First-principles data

## rhombohedral nickel rhodium fluoride NiRhF6 in R-3, (10-10) facet, 5.7 Å film
r²SCAN+rVV10 results
net magnetic moment: 0.4 μB per atom

## monoclinic potassium plutonium chloride K2PuCl6 in C2/m, (110) facet, 5.9 Å film
BEEF-vdW results
net magnetic moment: 0.4 μB per atom

## tetragonal Ir-Co-Pt-Al compound IrCoPtAl in P4mm, (110) facet, 5.9 Å film
DFT-PBEsol results
net magnetic moment: 0.6 μB per atom

## tetragonal europium palladium germanide EuPdGe3 in I4mm
DFT-PBEsol results
net magnetic moment: 1.3 μB per atom

## rhombohedral Co-Pd-Ni compound CoPd2Ni in R3m
DFT-r2SCAN results
net magnetic moment: 0.8 μB per atom

## Pd-Ni compound Pd3Ni, slab cut parallel to the (0001) plane, about 9 Å thick, with Pt for the outermost Pd
DFT-r2SCAN results
net magnetic moment: 0.5 μB per atom

## trigonal zirconium tungsten chromium nitride ZrW2Cr3N6 in P312
DFT (LDA) results
net magnetic moment: 0.1 μB per atom

## orthorhombic lanthanum manganese nitride La3Mn2N5 in Immm, (100) facet, 5.4 Å film
DFT-r2SCAN results
remark: not the ground state
net magnetic moment: 0.5 μB per atom

## Co2NiAg in P4mm, (110) surface, 3.7 Å film
GAM results
net magnetic moment: 1.1 μB per atom

## tetragonal Ba2SrMnSO5 in I4mm
DFT-HSE06 results
net magnetic moment: 0.1 μB per atom

## Co6Ga5Ge in Cmmm, (010) surface, 6.0 Å film
HSE03 results
remark: doubtful
net magnetic moment: 0.8 μB per atom

## Ti2VO6 in Pnnm, (010) surface, 9.9 Å film
DFT-HSE06 results
net magnetic moment: 0.1 μB per atom

## trigonal potassium vanadium chloride KV2Cl6 in P-31m
DFT-HSE06 results
net magnetic moment: 0.6 μB per atom

## tetragonal iron cobalt tin silicide Fe4Co2SnSi in P-4m2
HSE03 results
net magnetic moment: 1.7 μB per atom

## tetragonal Ce-Y-In compound CeY2In3 in P4/mmm
DFT-r2SCAN results
remark: doubtful
net magnetic moment: 0.2 μB per atom

## hexagonal Ti-Ni-Al compound Ti2NiAl3 in P6_3/mmc
DFT-HSE06 results
remark: doubtful
net magnetic moment: 0.5 μB per atom